First-principles data

hexagonal GaN, Al-Be pair (Al_Ga–Be_i), charge +2, Cs symmetry, local vibrational mode: the 5th highest of 10 found about its light atoms, in a phonon gap
functional: r2SCAN
remark: further local modes may be missing
share of the mode's kinetic energy (on an N 1.67 Å from the defect's Be, the higher in share of 2 such): 0.18
share of the mode's kinetic energy (on the defect's Al): 0.18
share of the mode's kinetic energy (on an N 1.68 Å from the defect's Be): 0.15
share of the mode's kinetic energy (on an N 1.67 Å from the defect's Be, the lower in share of 2 such): 0.14
share of the mode's kinetic energy (on the defect's Be): 0.07
share of the mode's kinetic energy (on an N 1.83 Å from the defect's Al): 0.03

SiO2(101) surface (α-cristobalite) bearing 4.9 OH/nm² as single silanols, reaction O-La(C5H5)2* + O3 → O-La(C5H5)(C5H5O3)* (oxidant's insertion; following O-H* + LaCp3 → O-La(C5H5)2* + CpH; the grafted La is bonded to two O and two OH of the surface), A = 1.63 nm² per surface cell
functional: HSE06-D3(BJ)//r2SCAN+rVV10
remark: not checked against measurements; its electronic state is in doubt
adsorption energy before reaction (negative if bound): -0.06 eV

zero-bias MIM junction of FE HfO2(001) (Pca2_1) with Nb(110) on both sides, ferroelectric thickness 8 cation layers, mismatch strain applied to the bcc Nb metal, abrupt junctions, one domain, P referred to centrosymmetric cubic fluorite
functional: LDA on r2SCAN+rVV10 geometries
remark: the same calculation in r2SCAN+rVV10 missed its lab check; includes any change in the interface's bonding
change in the electron barrier on polarization switching (pointing away from the electrode minus toward it): -0.47 eV

Si dangling bond with three N back-bonds and added NH2 near the Si3N4 interface on the polar faces of Al0.25Ga0.75N, a-Si3N4/Al0.25Ga0.75N(000-1) N-face, interface 2, 1.0 Å into the a-Si3N4
functional: HSE06
remark: one site in one model; the site was built around H, so may be tight; a lower structure may be missing; not checked against measurements
passivation reaction energy (negative if exothermic) exchanging atoms with N2 molecules and H2 molecules (Fermi level at mid-gap of Al0.25Ga0.75N): -1.39 eV
passivation reaction energy (negative if exothermic) from NH3, releasing 1/2 H2 (Fermi level at mid-gap of Al0.25Ga0.75N): -0.28 eV